r²SCAN predicts that Ca2GaO6Pt (#148) (at 8 GPa) has a lattice parameter along the a axis of 5.429 Å, a unit-cell parameter c of 12.72 Å, a crystal density of 6.766 g/cm³, an average nearest-neighbor distance of 2.001 Å, a smallest first-neighbour distance of gallium of 1.933 Å and a first-shell Ga bond distance (max.) of 1.933 Å.

HSE06 predicts that GaN2Sc (#166) ([11-20] axis strained uniaxially by +2.4%) has a calculated E_gap of 2.60 eV.

HSE06 gives Ge2Nb (#139) a N(E) within ~0.2 eV of E_F of 0.240 states/eV per atom and a mean magnitude of the group velocity on the Fermi surface of 9.019 10⁵ m/s.

PET-OMat-S (machine-learned potential) gives Ge2Pt2Si (#8) (remark: without LO-TO splitting) a highest Γ-point phonon frequency of 369 cm⁻¹.